{"formula": "initially bare W(110), then modified (added Cl: 10.6 per nm²)", "case": "recoil ejection of WCl from the surface, kick along the outward normal to the group WCl as a whole, which has 10 W-W bonds to the surface and whose W lies 2.38 Å below the highest atom, 0.85 nm² cell at 0 K, one trajectory after a recoil of 10.86 eV", "xc": "r²SCAN molecular dynamics", "rise in potential energy 16.95 fs into the simulation [eV]": 0.97, "rise in potential energy 35.48 fs into the simulation [eV]": 2.36, "rise in potential energy 55.93 fs into the simulation [eV]": 4.32, "rise in potential energy 77.99 fs into the simulation [eV]": 6.04, "rise in potential energy 106 fs into the simulation [eV]": 7.34, "rise in potential energy 141.72 fs into the simulation [eV]": 7.68}
{"formula": "monoclinic HfO₂(001) after amination, with bridging NH₂ (3.8 per nm²) and bridging OH (3.8 per nm²)", "case": "recoil ejection of H from the surface, 1.06 nm² slab at 0 K, outermost H with 1 bond to substrate N, launched at 5.673 eV along the outward normal, single run", "xc": "r²SCAN molecular dynamics", "rise in potential energy 1.75 fs into the simulation [eV]": 1.97, "rise in potential energy 4.16 fs into the simulation [eV]": 4.01, "rise in potential energy 7.81 fs into the simulation [eV]": 4.81, "rise in potential energy 13.73 fs into the simulation [eV]": 5.09, "rise in potential energy 20.73 fs into the simulation [eV]": 4.96, "rise in potential energy 28.01 fs into the simulation [eV]": 4.87}